Formula & Space group & Theory & Calculated lowest direct bandgap [eV] & Calculated energy gap including spin-orbit interaction [eV] \\
\hline
TiBi$_{2}$O$_{5}$ & P1, No. 1 & HSE06 & 3.89 & 3.63 \\